When a free-standing 1.86 nm thick (110) film of RuSi [Pm-3m] (9 atomic layers, 300 K, current along [1-10]) is calculated with PBEsol + non-self-consistent spin-orbit coupling on rescaled r2SCAN geometries (remark: not checked against measurements), the ballistic conductance per width is 9.97 G₀/nm, the ballistic conductance per cross-sectional area is 0.417 ×10¹⁵ S/m², the ratio to the bulk's ballistic conductance per area is 0.968 and the ratio to the bulk's conductivity (at the same constant relaxation time) is 0.662. When an isolated 1.05 nm thick (100) slab of OsAl [Pm$\bar{3}$m, no. 221] (7-atomic-layer slab, Al termination on both surfaces, 300 K, current ∥ [011]) is calculated with PBEsol + non-self-consistent spin-orbit coupling on rescaled r2SCAN geometries (remark: not checked against measurements), the ballistic conductance per width is 11.4 G₀/nm, the ballistic conductance per cross-sectional area is 0.846 ×10¹⁵ S/m², the ratio to the bulk's ballistic conductance per area is 0.677 and the ratio to the bulk's conductivity (at the same constant relaxation time) is 0.578. We ran r²SCAN on an isolated 2.25 nm thick (010) slab of titanium disilicide [Cmcm, no. 63] (16 atomic layers thick, terminated on each side by Si 1.99 Å above the next Ti plane before relaxation, current in the [100] direction at 300 K) (remark: not checked against measurements) and found that its ballistic conductance per width is 13.0 G₀/nm, its ballistic conductance per cross-sectional area is 0.446 ×10¹⁵ S/m², its ratio to the bulk's ballistic conductance per area is 1.23 and its ratio to the bulk's conductivity (at the same constant relaxation time) is 1.19. When a free-standing 0.76 nm thick (111) film of CoSi [P213] (12 atomic layers, unlike faces with the top one Co-terminated and cut 0.71 Å above the next Si layer, with 3 H atoms/nm² adsorbed in an ordered layer on the top face, 300 K, current along [10-1]) is calculated with RPBE on rescaled r2SCAN geometries (remark: not checked against measurements; functionals differ widely on its moments), the ballistic conductance per width (Fermi level shifted by -0.2 eV) is 1.58 G₀/nm, the ballistic conductance per width (Fermi level shifted by -0.1 eV) is 2.15 G₀/nm, the ballistic conductance per width (Fermi level shifted by +0.1 eV) is 2.62 G₀/nm and the ballistic conductance per width (Fermi level shifted by +0.2 eV) is 1.64 G₀/nm.